Computed values

crystal & system & theory & remark & electron affinity [eV] \\
\hline
Al3Se2S & sheet & GGA-PBEsol & doubtful & 3.77 \\
Cl3 Mo1 & freestanding sheet, biaxially strained in plane by +3.6% & GGA-PBE & doubtful & 5.01 \\
ordered AlTe0.5Se0.5 & freestanding sheet & LAK & doubtful & 3.38 \\
VSSe & sheet & PW91 & doubtful & 5.37 \\
As1 Cd2 I1 & freestanding sheet & HSE & doubtful & 3.57 \\
Se6 Sn1 Ti1 Zr1 & freestanding sheet, biaxially strained in plane by +2.4% & r²SCAN & - & 5.54 \\
Br1 I1 Sn1 & freestanding sheet & PBE+D3(BJ) & doubtful & 3.77 \\
Hf1 S1 Se1 & freestanding sheet & GGA-PBE & - & 5.00 \\